Crystal; Case; Functional; Remark; Result
H-transfer step from adsorbed RuH₂(PF₃)₂ to the Ru(0001) surface, RuH₂(PF₃)₂* → RuH(PF₃)₂* + H*; -; harmonic transition-state theory on optB88-vdW//rev-vdW-DF2; "the same calculation in rev-vdW-DF2 missed its lab check on barriers; a ligand is bound by another atom than usual"; "log10 of the forward rate coefficient in s⁻¹ at 200 °C 11.7; log10 of the forward rate coefficient in s⁻¹ at 300 °C 12.0; log10 of the forward rate coefficient in s⁻¹ at 400 °C 12.2"
reaction SiClI2* → SiClI* + I* on Si-terminated ZrSi2(021) (axes c < a < b); -; rev-vdW-DF2; not checked against measurements; energy of reaction with all species adsorbed separately -0.95 eV
the gas-phase dissociation BH2(NMe2) → BH(NMe2) + H; -; ωB97M-V//ωB97X-D3(BJ); not checked against measurements; bond dissociation energy (BDE) at 0 K 4.58 eV
Cr atom at an interstitial site inside a suspended 2H-MoSe₂ monolayer; -; r2SCAN+rVV10; "the same atoms are lower as another defect; such values missed their lab check"; "(+1/+2) level relative to the valence band maximum -0.24 eV; (+1/+2) level's depth below the conduction band minimum 1.81 eV; absolute (+2/+1) transition level (vacuum level = 0) -5.82 eV; (0/+1) level relative to the valence band maximum 0.63 eV; (0/+1) level's depth below the conduction band minimum 0.94 eV; absolute (+1/0) transition level (vacuum level = 0) -4.95 eV"
clean NiSi(010) surface (indexed in Pnma with b as the shortest axis); "Zn atom (in CH3Zn; bonded to C, and to 2 Si and 2 Ni of the surface) of reacted ZnMe2 (split into CH3Zn (on Ni and Si) and CH3 (on Si)), coverage 0.89 per nm²"; r2SCAN ΔSCF on r2SCAN+rVV10 geometries; "its lab check passed, but had no case like this; the thin slab distorts; the surface is metastable, as it has a lower form; its calibration, in a metal, may not carry over; other products may be lower"; Fermi-referenced Zn 2p3/2 XPS binding energy calibrated to a single measured peak 1021.25 eV
otherwise H-covered Si(001)-2×1, with one Sn atom just under the site; reaction Cl* + H* → HCl(g) (recombinative desorption) at neighbouring atoms of two dimers in one row (Si-Cl and Si-H), 2.36 nm² cell; RPBE//r2SCAN+rVV10; not checked against measurements; "reaction energy with products at infinite separation 2.74 eV; ΔEr to the adsorbed product state, prior to desorption 2.78 eV; desorption energy of the gaseous product -0.04 eV"
free pair of neutral oxygen and potassium atoms; lowest electronic state found, head-on collision, by centre-of-mass energy; scalar-relativistic LDA; not checked against measurements; "r_min at 1 eV 1.410 Å; r_min at 3 eV 1.321 Å; r_min at 10 eV 1.142 Å; r_min at 30 eV 0.950 Å; r_min at 100 eV 0.743 Å; r_min at 300 eV 0.556 Å"
reactant complex of the gas-phase ligand exchange Mo(CH2CHCH2)Cp(CO)2 + AlCl3 → Mo(CH2CHCH2)Cl(CO)2 + AlCpCl2; singlet; PBE0-D3(BJ)//ωB97X-D3(BJ); not checked against measurements; enthalpy at 298 K with respect to the infinitely separated reactants -107.1 kJ/mol